Simulation summary

Formula; Space group; System; Method; Result; experiment
tetragonal BaO2; -; -; PBEsol; "cell length a 3.773 Å; ρ 5.849 g cm⁻³; average nearest-neighbor distance ⟨dNN⟩ 1.865 Å; minimum distance from O to its nearest neighbors 1.478 Å; longest O–neighbour distance in the first coordination sphere 1.478 Å"; a = 3.79 Å (C11), density 5.43 g/cm³ (tetragonal)
Co5Ir; C2/m, #12; +0.5% uniaxial deformation along [100]; PBEsol; "cell length a 8.333 Å; cell length b 2.536 Å; lattice constant c 6.967 Å; ρ 12.10 g cm⁻³; average nearest-neighbor distance ⟨dNN⟩ 2.445 Å; minimum distance from Ir to its nearest neighbors 2.528 Å"; -